Calculated properties

* wurtzite Al<sub>0.67</sub>Sc<sub>0.33</sub>N containing 16.7 at.% gallium relative to total cations, (0001) film at -3% biaxial strain, one quasi-random Al24Sc16Ga8N48 cell: r²SCAN (remark: the same calculation in r2SCAN+rVV10 missed its lab check) electromechanical coupling kt² 4.8 %